Within r²SCAN+rVV10, single Hf atom on freestanding 1H-WS$_2$ monolayer with an S divacancy formed by removing the top and bottom S atoms of one column (where it lands, in a periodic sheet of 79 atoms) is found to have a top filled electronic level, measured from the vacuum level on the side where the atom sits of -5.23 eV and a lowest unoccupied eigenvalue aligned to the electrostatic vacuum potential on the atom's side of -3.90 eV.
Within r²SCAN+rVV10, single K atom on free-standing monolayer 1H-WSe$_2$ with a V_WSe6 vacancy complex (one W and its six Se neighbours missing) (where it lands, in a periodic sheet of 74 atoms) is found to have a top filled electronic level, measured from the vacuum level on the side where the atom sits of -4.92 eV and a lowest unoccupied eigenvalue aligned to the electrostatic vacuum potential on the atom's side of -4.73 eV.
single Mo atom on freestanding pristine monolayer 1T-HfS$_2$ (where it lands, in a periodic sheet of 48 atoms) was studied in HSE06+rVV10 on r²SCAN+rVV10 geometries, where its top filled electronic level, measured from the vacuum level on the side where the atom sits equals -6.12 eV and its lowest unoccupied eigenvalue aligned to the electrostatic vacuum potential on the atom's side equals -4.37 eV.
Within r²SCAN+rVV10, Li adatom on free-standing 1H-MoS$_2$ monolayer with a Mo monovacancy (where it lands, in a periodic sheet of 80 atoms) is found to have a top filled electronic level, measured from the vacuum level on the side where the atom sits of -5.52 eV and a lowest unoccupied eigenvalue aligned to the electrostatic vacuum potential on the atom's side of -5.19 eV.
Sc (single atom) / free-standing pristine 1L 1H-WSe$_2$ (where it lands, in a periodic sheet of 81 atoms) was studied in HSE06+rVV10 on r²SCAN+rVV10 geometries, where its top filled electronic level, measured from the vacuum level on the side where the atom sits equals -3.79 eV and its lowest unoccupied eigenvalue aligned to the electrostatic vacuum potential on the atom's side equals -3.28 eV.
one Nb atom on free-standing monolayer GaS with one S vacancy in the upper face (where it lands from above, in a periodic sheet of 63 atoms) was studied in r²SCAN+rVV10, where its top filled electronic level, measured from the vacuum level on the side where the atom sits equals -5.41 eV and its lowest unoccupied eigenvalue aligned to the electrostatic vacuum potential on the atom's side equals -4.07 eV.
Within HSE06+rVV10 on r²SCAN+rVV10 geometries, one In atom on suspended single-layer 1H-WSe$_2$ with one O substituting for Se on the upper side (where it lands from above, in a periodic sheet of 81 atoms) (remark: the spin state depends on the k-mesh) is found to have a top filled electronic level, measured from the vacuum level on the side where the atom sits of -3.58 eV and a lowest unoccupied eigenvalue aligned to the electrostatic vacuum potential on the atom's side of -3.33 eV.
Within HSE06+rVV10 on r²SCAN+rVV10 geometries, Pb adatom on freestanding h-BN monolayer with one B vacancy and 3 O substituents on its rim (where it lands, in a periodic sheet of 71 atoms) is found to have a top filled electronic level, measured from the vacuum level on the side where the atom sits of -3.90 eV and a lowest unoccupied eigenvalue aligned to the electrostatic vacuum potential on the atom's side of -2.18 eV.
Within HSE06+rVV10 on r²SCAN+rVV10 geometries, single Ga atom on freestanding pristine monolayer 1T-PtS$_2$ (where it lands, in a periodic sheet of 48 atoms) (remark: the spin state depends on the k-mesh) is found to have a top filled electronic level, measured from the vacuum level on the side where the atom sits of -4.78 eV and a lowest unoccupied eigenvalue aligned to the electrostatic vacuum potential on the atom's side of -4.21 eV.
Ir adatom on pristine freestanding monolayer h-BN (where it lands, in a periodic sheet of 72 atoms) was studied in HSE06+rVV10 on r²SCAN+rVV10 geometries, where its top filled electronic level, measured from the vacuum level on the side where the atom sits equals -5.04 eV and its lowest unoccupied eigenvalue aligned to the electrostatic vacuum potential on the atom's side equals -2.67 eV.
isolated Ga atom on a suspended pristine GaSe monolayer (where it lands, in a periodic sheet of 64 atoms) was studied in r²SCAN+rVV10, where its top filled electronic level, measured from the vacuum level on the side where the atom sits equals -3.82 eV and its lowest unoccupied eigenvalue aligned to the electrostatic vacuum potential on the atom's side equals -3.43 eV.
Within r²SCAN+rVV10, isolated Nb atom on a suspended pristine InSe monolayer (where it lands, in a periodic sheet of 64 atoms) is found to have a top filled electronic level, measured from the vacuum level on the side where the atom sits of -5.25 eV and a lowest unoccupied eigenvalue aligned to the electrostatic vacuum potential on the atom's side of -4.55 eV.
single Bi atom on freestanding 1H-MoS$_2$ monolayer with an S divacancy formed by removing the top and bottom S atoms of one column (where it lands, in a periodic sheet of 79 atoms) was studied in HSE06+rVV10 on r²SCAN+rVV10 geometries, where its top filled electronic level, measured from the vacuum level on the side where the atom sits equals -5.93 eV and its lowest unoccupied eigenvalue aligned to the electrostatic vacuum potential on the atom's side equals -5.19 eV.
one Cu atom on free-standing pristine monolayer 1H-MoS$_2$, at 4% biaxial tension (where it lands, in a periodic sheet of 81 atoms) was studied in HSE06+rVV10 on r²SCAN+rVV10 geometries (remark: the spin state depends on the k-mesh), where its top filled electronic level, measured from the vacuum level on the side where the atom sits equals -5.06 eV and its lowest unoccupied eigenvalue aligned to the electrostatic vacuum potential on the atom's side equals -4.72 eV.
V adatom on freestanding h-BN monolayer with one B vacancy and 3 O substituents on its rim (where it lands, in a periodic sheet of 71 atoms) was studied in HSE06+rVV10 on r²SCAN+rVV10 geometries, where its top filled electronic level, measured from the vacuum level on the side where the atom sits equals -3.13 eV and its lowest unoccupied eigenvalue aligned to the electrostatic vacuum potential on the atom's side equals -1.81 eV.
Within HSE06+rVV10 on r²SCAN+rVV10 geometries, one Sn atom on a freestanding ML h-BN membrane with a tetra-vacancy (N site and its three nearest-neighbour sites empty) (where it lands, in a periodic sheet of 68 atoms) is found to have a top filled electronic level, measured from the vacuum level on the side where the atom sits of -6.53 eV and a lowest unoccupied eigenvalue aligned to the electrostatic vacuum potential on the atom's side of -4.89 eV.
one In atom on free-standing monolayer h-BN with a six-atom hole (one ring) whose 6 rim atoms each carry one H (where it lands, in a periodic sheet of 72 atoms) was studied in r²SCAN+rVV10, where its top filled electronic level, measured from the vacuum level on the side where the atom sits equals -3.34 eV and its lowest unoccupied eigenvalue aligned to the electrostatic vacuum potential on the atom's side equals -2.11 eV.
Within r²SCAN+rVV10, isolated W atom on free-standing monolayer 1H-MoS$_2$ stretched biaxially by 6%, with two closest-spaced S vacancies on opposite faces (where it lands, in a periodic sheet of 79 atoms) is found to have a top filled electronic level, measured from the vacuum level on the side where the atom sits of -5.52 eV and a lowest unoccupied eigenvalue aligned to the electrostatic vacuum potential on the atom's side of -5.24 eV.
Within r²SCAN+rVV10, one Ca atom on free-standing monolayer h-BN with a four-atom hole (one B and its three neighbours) (where it lands, in a periodic sheet of 68 atoms) is found to have a top filled electronic level, measured from the vacuum level on the side where the atom sits of -2.85 eV and a lowest unoccupied eigenvalue aligned to the electrostatic vacuum potential on the atom's side of -2.36 eV.
isolated Na atom on substrate-free 1H-WS$_2$ single layer with a same-side S vacancy pair on nearest-neighbour sites of the upper face (where it lands from above, in a periodic sheet of 79 atoms) was studied in r²SCAN+rVV10, where its top filled electronic level, measured from the vacuum level on the side where the atom sits equals -4.54 eV and its lowest unoccupied eigenvalue aligned to the electrostatic vacuum potential on the atom's side equals -4.11 eV.
Within HSE06+rVV10 on r²SCAN+rVV10 geometries, Ru adatom on freestanding h-BN monolayer with one B vacancy and 3 O substituents on its rim (where it lands, in a periodic sheet of 71 atoms) is found to have a top filled electronic level, measured from the vacuum level on the side where the atom sits of -4.53 eV and a lowest unoccupied eigenvalue aligned to the electrostatic vacuum potential on the atom's side of -2.41 eV.
Ga (single atom) / free-standing pristine 1L 1H-MoTe$_2$ (where it lands, in a periodic sheet of 63 atoms) was studied in r²SCAN+rVV10, where its top filled electronic level, measured from the vacuum level on the side where the atom sits equals -4.12 eV and its lowest unoccupied eigenvalue aligned to the electrostatic vacuum potential on the atom's side equals -3.75 eV.
free-standing monolayer 1H-MoS2 with one S vacancy in the upper face (in a periodic sheet of 80 atoms) was studied in HSE06+rVV10 on r²SCAN+rVV10 geometries, where its highest filled level relative to the vacuum (upper face) equals -6.37 eV and its lowest empty level relative to the vacuum (upper face) equals -4.65 eV.
a single Pd atom on unsupported pristine monolayer hexagonal BN at 4% equibiaxial tensile strain (where it lands, in a periodic sheet of 72 atoms) was studied in r²SCAN+rVV10, where its top filled electronic level, measured from the vacuum level on the side where the atom sits equals -4.89 eV and its lowest unoccupied eigenvalue aligned to the electrostatic vacuum potential on the atom's side equals -2.50 eV.
Within r²SCAN+rVV10, one Ni atom on free-standing monolayer 1T-HfS2 with one S vacancy in the upper face (where it lands from above, in a periodic sheet of 47 atoms) is found to have a top filled electronic level, measured from the vacuum level on the side where the atom sits of -6.63 eV and a lowest unoccupied eigenvalue aligned to the electrostatic vacuum potential on the atom's side of -4.93 eV.
Within HSE06+rVV10 on r²SCAN+rVV10 geometries, single Ti atom on freestanding pristine monolayer 1T-ZrS$_2$ (where it lands, in a periodic sheet of 48 atoms) is found to have a top filled electronic level, measured from the vacuum level on the side where the atom sits of -5.04 eV and a lowest unoccupied eigenvalue aligned to the electrostatic vacuum potential on the atom's side of -4.61 eV.
a single Au atom on unsupported pristine monolayer hexagonal BN at 6% equibiaxial tensile strain (where it lands, in a periodic sheet of 72 atoms) was studied in r²SCAN+rVV10, where its top filled electronic level, measured from the vacuum level on the side where the atom sits equals -5.24 eV and its lowest unoccupied eigenvalue aligned to the electrostatic vacuum potential on the atom's side equals -3.74 eV.
isolated Na atom on substrate-free 1H-WSe$_2$ single layer with a same-side Se vacancy pair on nearest-neighbour sites of the upper face (where it lands from above, in a periodic sheet of 79 atoms) was studied in HSE06+rVV10 on r²SCAN+rVV10 geometries, where its top filled electronic level, measured from the vacuum level on the side where the atom sits equals -4.56 eV and its lowest unoccupied eigenvalue aligned to the electrostatic vacuum potential on the atom's side equals -3.68 eV.
lone Ni atom on a substrate-free h-BN monolayer having a single vacancy at an B site (where it lands, in a periodic sheet of 71 atoms) was studied in r²SCAN+rVV10, where its top filled electronic level, measured from the vacuum level on the side where the atom sits equals -5.19 eV and its lowest unoccupied eigenvalue aligned to the electrostatic vacuum potential on the atom's side equals -4.60 eV.
one Mg atom on free-standing monolayer GaSe with one Se vacancy in the upper face (where it lands from above, in a periodic sheet of 63 atoms) was studied in HSE06+rVV10 on r²SCAN+rVV10 geometries, where its top filled electronic level, measured from the vacuum level on the side where the atom sits equals -5.06 eV and its lowest unoccupied eigenvalue aligned to the electrostatic vacuum potential on the atom's side equals -3.69 eV.
Within r²SCAN+rVV10, single Zn atom on freestanding 1T-PtSe$_2$ monolayer with two Se vacancies at nearest sites on opposite faces (where it lands, in a periodic sheet of 46 atoms) is found to have a top filled electronic level, measured from the vacuum level on the side where the atom sits of -5.25 eV and a lowest unoccupied eigenvalue aligned to the electrostatic vacuum potential on the atom's side of -4.87 eV.
Within HSE06+rVV10 on r²SCAN+rVV10 geometries, Cu adatom on a free-standing 1H-MoSe$_2$ monolayer with two neighbouring V_Se2 column vacancies, top and bottom Se missing in each (where it lands, in a periodic sheet of 77 atoms) is found to have a top filled electronic level, measured from the vacuum level on the side where the atom sits of -5.40 eV and a lowest unoccupied eigenvalue aligned to the electrostatic vacuum potential on the atom's side of -4.54 eV.